DFT-PBE predicts that NaPdSi2 (Cmcm) has a formation energy of -0.22 eV/atom.